Simulation summary

Calculations on Mn replacing Fe in Fe-Rh-Al compound FeRh₃Al₂ [P4/mmm, no. 123] (1 out of 4) with r²SCAN yield a substitution energy of -0.7 eV.
Calculations on Se replacing Cl in Rb₄AuI₂Cl [P2/m, no. 10] (1 out of 4) with r²SCAN yield a substitution energy of 3.1 eV.
Calculations on Ge substituting for Ga (site 1 of 3) in Ga3Al4N7 [Cm] (1 in 6) with GGA-PBEsol yield a substitution energy of 2.2 eV.
With MACE-MPA-0 (machine-learned potential), we obtain for Ba substituting for Ca in SrCaAuN [P21/m] (1 in 8) a substitution energy of 1.2 eV.
Calculations on Sb substituting for Te (site 2 of 5) in Cd3Hg2Te5 [Cm] (1 in 15) with PET-OMat-S (machine-learned potential) yield a substitution energy of 1.2 eV.
Calculations on Sc substituting for V in α-V2O5 [Pmmn] (1 in 8) with HSE yield a substitution energy of 1.5 eV.
Calculations on Co replacing Cu (next to 2 Al, 6 Cu, 2 Nb and 2 Ta) in Ta-Nb-Cu-Al compound TaNbCu₃Al₃ [P4mm, no. 99] (1 out of 12) with HSE yield a substitution energy of 0.4 eV.
Calculations on Ru replacing Rh in Heusler Rh₂CuSn (1 out of 16) with GGA-PBEsol yield a substitution energy of 1.0 eV.
With HSE, we obtain for O replacing F in SrY₂F₈ (strontium yttrium fluoride) [P4/mmm, no. 123] (1 out of 24) a substitution energy of 4.0 eV.
Calculations on Re replacing Mn in Hf-Cr-Mn compound Hf₂CrMn₃ [R3̄m, no. 166] (1 out of 12) with MACE-MPA-0 (machine-learned potential) yield a substitution energy of -0.1 eV.
With BEEF-vdW, we obtain for Zn substituting for In (16-fold site) in Cu7In6 [R-3m] (1 in 24) (remark: doubtful: it includes the strain energy of another functional's geometry) a substitution energy of -0.2 eV.
With MACE-MPA-0 (machine-learned potential), we obtain for Sn replacing Ti in titanium disulfide [I4₁/amd, no. 141] (1 out of 8) a substitution energy of 2.8 eV.
With HSE, we obtain for Hg replacing Tl (12-fold site) in AgTl₃Te₂ (silver thallium telluride) [P2₁/c, no. 14] (1 out of 12) (remark: doubtful: it includes the strain energy of another functional's geometry) a substitution energy of 1.1 eV.
Calculations on P replacing Se (next to 3 Pb and 3 Sn) in Pb₂SnS₂Se [P1, no. 1] (1 out of 6) with SCAN+rVV10 (remark: doubtful: it includes the strain energy of another functional's geometry) yield a substitution energy of 1.3 eV.
With HSE, we obtain for Cu replacing Zn in MgHg₂Zn₂Se₅ (magnesium mercury zinc selenide) [I4̄m2, no. 119] (1 out of 10) (remark: doubtful: it includes the strain energy of another functional's geometry) a substitution energy of 1.8 eV.
With WC, we obtain for As replacing N in La₆Sn₂NO [Fm3̄m, no. 225] (1 out of 4) (remark: doubtful: it includes the strain energy of another functional's geometry) a substitution energy of 3.3 eV.
With r²SCAN, we obtain for In replacing Ti in LN-type zinc metatitanate (1 out of 14) a substitution energy of 6.8 eV.
With r²SCAN, we obtain for Nb substituting for Al in AgAlO2 [P63/mmc] (1 in 8) a substitution energy of 3.4 eV.
Calculations on Au replacing Bi in Pd₃Bi₃Sb (palladium bismuth antimonide) [R3̄, no. 148] (1 out of 12) with GGA-PBEsol yield a substitution energy of 0.4 eV.
Calculations on Ca replacing Ba in Ba-Ag-Ga-Al compound Ba₂Ag₃GaAl₄ [C222, no. 21] (1 out of 6) with GGA-PBEsol yield a substitution energy of 0.0 eV.
With HSE, we obtain for Li replacing Pd (site 2 of 3) in Y-Pd-Cu-Ga compound Y₂Pd₄CuGa₃ [C222, no. 21] (1 out of 12) a substitution energy of 1.3 eV.
With HSE, we obtain for Ir replacing Pt in PtAgF₄ (platinum silver fluoride) [Fmmm, no. 69] (1 out of 4) (remark: doubtful: it relaxed to a cell whose proportions differ from the given one's by over 8%) a substitution energy of -2.1 eV.
Calculations on Mn substituting for Fe in Cr3Fe3GeAs2 [P31m] (1 in 9) with PET-OMat-S (machine-learned potential) yield a substitution energy of 0.1 eV.
Calculations on Se replacing S (next to 2 Ta and 1 W) in Ta₃WS₆Te₂ [P1, no. 1] (1 out of 24) with HSE06+D3(BJ) (remark: doubtful: the cells may differ in a second way, such as a distortion that only some of them made, so their differences needn't come from the stated change) yield a substitution energy of 0.4 eV.
Calculations on Ga replacing Si in AgCuZnSiTe₄ [I4̄, no. 82] (1 out of 4) with SG4 yield a substitution energy of -0.7 eV.
Calculations on Ti replacing Sc (12-fold site) in Sc₅Pd₄Si₆ (scandium palladium silicide) [C2/m, no. 12] (1 out of 10) with r2SCAN+D3(BJ) yield a substitution energy of 0.6 eV.
Calculations on Lu replacing Hf in HfTaSe₂Te₂ [P2/m, no. 10] (1 out of 4) with r²SCAN (remark: doubtful: it includes the strain energy of another functional's geometry) yield a substitution energy of -0.8 eV.
With r²SCAN, we obtain for Hg replacing Cu in stannite-type Cu₂CdGeTe₄ (1 out of 8) a substitution energy of 0.6 eV.
Calculations on Zn replacing Pd in Ti-Pd-Au compound Ti₆PdAu [Pm3̄, no. 200] (1 out of 4) with DFT-LDA (remark: doubtful: it includes the strain energy of another functional's geometry) yield a substitution energy of 0.8 eV.
Calculations on C substituting for As in Sr2CaNAs [Imma] (1 in 6) with r²SCAN yield a substitution energy of 5.9 eV.
With SOGGA, we obtain for Si replacing Ge (site 1 of 3) in La₂Ni₃PtGe₄ (lanthanum nickel platinum germanide) [C222, no. 21] (1 out of 12) (remark: doubtful: it includes the strain energy of another functional's geometry) a substitution energy of -0.3 eV.
Calculations on K replacing Sr (site 2 of 2) in pseudowollastonite-type strontium metasilicate (1 out of 6) with GAM (remark: doubtful: it includes the strain energy of another functional's geometry) yield a substitution energy of 4.6 eV.